Calculated properties

| Crystal | Symmetry | Theory | Remark | Mixing energy relative to Pb4SnSe2Te3 and Cd4SnSe2Te3 in the Imm2 structure [meV per atom] |
|---|---|---|---|---|
| Cd3 Pb1 Se2 Sn1 Te3 | C2, no. 5 | PBEsol | doubtful: the cell and its end members may not have kept one structure | 12.35 |